DFT results

Crystal & Space group & Case & Functional & Remark & Result \\
\hline
monoclinic ZrO2 & P21/c & Os replacing Zr (Os_{Zr}), charge 0, spin 1, about C1 symmetry, nucleus: Zr with 7 O at 2.06 to 2.33 Å, 3.36 Å from the atom with the most spin & HSE06 & - & net unpaired spin inside the atomic Voronoi polyhedron 0.002 electrons; l = 0 projected spin population in the atom's PAW sphere 0.003 electrons; p-orbital spin population in the atom's PAW sphere 0.001 electrons; d-orbital spin population in the atom's PAW sphere 0.001 electrons \\
Ge at the coincidence interface of Ir(111) with Ti-terminated TiN(111) & - & one solute atom per 1.02 nm², matched at 16:13 surface cells, rotated by 13.9°, TiN strained by 0.8% and 0.8% & r2SCAN & this method missed its lab check; an idealized interface, with no sites tried inside the TiN; the conductor would break within itself first & Rice-Wang change in work of separation per solute atom, solute on the Ir fracture surface (negative if embrittling) -1.60 eV; work of separation with solute minus that without, per area (solute on the Ir side of the fracture) -0.25 J/m^2 \\
NbC (niobium carbide) & Fm-3m & vacancy-assisted Ir migration, occupying the C lattice site, associated with a missing C atom & r2SCAN & not checked against measurements & binding energy of the solute–vacancy pair (positive values mean binding) 0.00 eV \\
TaSi2 (tantalum silicide) & P6222 & C40-type, sheared along [-12-10] on the (0001) plane, remaining stresses relaxed to zero & r2SCAN & - & effective elastic constant of the slowest sound wave at shear strain γ = 20% 19.6 GPa \\
bixbyite In2O3 & Ia-3 & Hf on In's site next to a vacancy of In, charge -1, spin 1/2, on the In site with 6 O at a mean 2.18 Å and the In site with 6 O at a mean 2.19 Å, about C1 symmetry, nucleus: In with 6 O at 2.06 to 2.30 Å, 2.3 Å from the atom with the most spin & PBEsol on HSE06 geometries & this charge is never the stable one & NQCC of ¹¹⁵In 100 MHz; net unpaired spin inside the atomic Voronoi polyhedron -0.005 electrons \\
reaction Rh(C2H4)2(Cp)* → Rh(cyclo[CCHCHCHCH])(C2H4)2* + H* on Rh(211) precovered with 7.9 NH per nm² & - & periodic surface cell of 1.78 square nanometres & harmonic transition-state theory on RPBE//rev-vdW-DF2 & may be too fast, as any rise to the separated fragments isn't counted & log10(reaction probability per collision from the gas) at 300 °C, site blocking by the layer ignored -20.6 \\
o-HfO2 & Pca21 & Ti replacing Hf (Ti_{Hf}), charge -1, spin 1/2, about C1 symmetry, nucleus: Hf with 7 O at 2.05 to 2.29 Å, 3.37 Å from the atom with the most spin & HSE06 & hardly checked against measurements for such a metal; the electron may be partly the host's own; the isotropic part lacks core polarization & isotropic hyperfine coupling constant of ¹⁷⁷Hf 7.26 MHz; ¹⁷⁷Hf anisotropic hyperfine parameter b (A∥ = a + 2b) -0.20 MHz \\
HN(CH3)2 on Al/Cu-terminated θ-CuAl2(101) & - & - & RPBE//rev-vdW-DF2 & the same calculation in rev-vdW-DF2 missed its lab check on binding energies & harmonic free energy of adsorption at 10 Pa and 200 °C 0.81 eV; harmonic free energy of adsorption at 10 Pa and 300 °C 1.06 eV; harmonic free energy of adsorption at 10 Pa and 400 °C 1.30 eV \\